DFT results

According to DFT (PBE), the (11-20) surface plane of YAuGe [P6<sub>3</sub>mc] (6.7 Å slab) has an average nearest-neighbor distance of 2.773 angstrom, a vertical distance between the film's topmost and bottommost nuclei of 5.012 angstrom and a minimum nearest-neighbour distance of 2.671 angstrom. At the DFT (PBE) level, the (110) surface plane of LiGaO<sub>2</sub> [P4/mmm] (8.5 Å slab) shows an average nearest-neighbor distance of 1.972 angstrom, a vertical distance between the film's topmost and bottommost nuclei of 8.449 angstrom and a minimum nearest-neighbour distance of 1.923 angstrom. According to DFT-LDA, the (001) surface of SeS [P4/mmm] (16.5 Å film) has an average nearest-neighbor distance of 2.594 angstrom, a vertical distance between the film's topmost and bottommost nuclei of 13.81 angstrom and a minimum nearest-neighbour distance of 2.406 angstrom. At the DFT (PBE) level, the (111) surface plane of vacancy-ordered double perovskite Rb<sub>2</sub>TiCl<sub>6</sub> (11.8 Å slab) shows an average nearest-neighbor distance of 2.615 angstrom, a vertical distance between the film's topmost and bottommost nuclei of 8.695 angstrom and a minimum nearest-neighbour distance of 2.343 angstrom. At the DFT (PBE) level, the (110) surface plane of zinc blende HgTe (9.4 Å slab) shows an average nearest-neighbor distance of 2.805 angstrom, a vertical distance between the film's topmost and bottommost nuclei of 7.596 angstrom and a minimum nearest-neighbour distance of 2.802 angstrom. At the DFT (PBEsol) level, the (010) surface plane of TiPtSi [Pnma] (5.7 Å slab) shows an average nearest-neighbor distance of 2.445 angstrom, a vertical distance between the film's topmost and bottommost nuclei of 4.109 angstrom and a minimum nearest-neighbour distance of 2.322 angstrom. At the DFT (PBE) level, the (10-10) surface plane of NiAs-type TiS (5.6 Å slab) shows an average nearest-neighbor distance of 2.423 angstrom, a vertical distance between the film's topmost and bottommost nuclei of 4.726 angstrom and a minimum nearest-neighbour distance of 2.406 angstrom. According to DFT (PBEsol), the (11-20) surface plane of InGaO<sub>3</sub> [R3c] (7.9 Å slab) has an average nearest-neighbor distance of 1.939 angstrom, a vertical distance between the film's topmost and bottommost nuclei of 6.938 angstrom and a minimum nearest-neighbour distance of 1.857 angstrom.